According to r2SCAN+rVV10, a single Na adatom on Au(100) has a shortest adatom–Au bond length at the global-minimum site of 2.99 angstrom, a vertical distance above the outermost atom of the clean surface, at the minimum-energy site of 2.18 angstrom, a Bader charge q in the most favorable site of 0.86 e and an adatom local spin magnetic moment, magnitude, by Hirshfeld analysis at the energetically most favourable site of 0.00 μB.